Simulation summary

DFT (PBEsol) run on Ni9Pt2Mn [P-3m1, no. 164] finished: mixing enthalpy with respect to Pm-3m MnNi3 and Pm-3m PtNi3 = 7.668 meV/atom, Poisson's ratio (Hill) = 0.304, longitudinal acoustic velocity (polycrystalline average) = 5.492 km s⁻¹, transverse wave speed c_T in a polycrystalline solid = 2.917 km s⁻¹, Debye temperature from elastic wave velocities = 430.8 K
AM05 run on Mn2PtNi9 [P-3m1] (remark: doubtful: it includes the strain energy of another functional's geometry) finished: mixing enthalpy with respect to Pm-3m MnNi3 and Pm-3m PtNi3 = 14.61 meV/atom